Simulation summary

A neutral missing tellurium atom (site 1 of 3) in Zn8SSeTe6 [Pmm2] (32 atoms per supercell, pure elements as reference) was studied in r2SCAN, where its formation enthalpy equals 3.35 eV.

A (001)-oriented film of BiAlO3 (~10 Å thick, indexed on the ordered crystal's axes, outermost Bi replaced by La) was studied in HSE06, where its ionization potential (IP) equals 6.26 eV.

Within PBEsol, a (10-10)-oriented La3Pt2CuIn3 surface [P-62m] (film thickness 20.0 Å) is found to have a work function of 2.88 eV.

Within PBEsol, Mn substituting for Rh in Sr3ScRhO6 [R-3c] (1 in 4) is found to have a total magnetization of the cell of 4 Bohr magnetons and a highest spin magnetic moment among all atomic sites of 3.224 Bohr magnetons.

BaMgS2 [Pnma] was studied in PBEsol (remark: without LO-TO splitting), where its ω_max(Γ) equals 408 cm^-1.

Within HSE06, Ba5AgZn4 [P4/mmm] is found to have a near-Fermi-level density of states (DOS, window half-width ≈ 0.2 eV) of 0.761 states/eV per atom.

Substitutional gallium on the indium site (site 1 of 2) in MgIn2HfO6 [R3] (sublattice concentration 1/8) was studied in HSE06 (remark: doubtful: it includes the strain energy of another functional's geometry), where its substitution energy E_sub equals -0.53 eV.

Within HSE06, substitutional potassium on the barium site in Ba2LaFeO6 [Fm-3m] (sublattice concentration 1/8) (remark: not the ground state) is found to have a theoretical max. energy gap near EF of 1.827 eV, a theoretical HOMO-LUMO energy gap ΔEHL of 0.000 eV, a total magnetization of the cell of 13 Bohr magnetons and a highest spin magnetic moment among all atomic sites of 2.849 Bohr magnetons.